an O vacancy with added Cl near the interface of SiO2 on Si3N4, 0.2 Å into the amorphous Si3N4 from interface 1
functional: HISS
remark: one site in one model; a metastable level in HSE06; the same calculation in HSE06 missed its lab check
+1/0 CTL referenced to the VBM of amorphous Si₃N₄: 3.01 eV